Computed values

Compound	Symmetry	Functional	Result
BaIrRhP2	I-4m2	DFT (r2SCAN)	lattice parameter a 3.940 angstrom; unit-cell edge length c 12.81 angstrom; theoretical density 8.258 g/cm^3; mean distance to the closest neighbouring atom 2.558 angstrom; separation of the closest pair of atoms 2.351 angstrom
Cu2InAlO4	C2/m	DFT (r2SCAN)	lattice parameter a 14.58 angstrom; b-axis lattice constant 3.051 angstrom; unit-cell edge length c 10.73 angstrom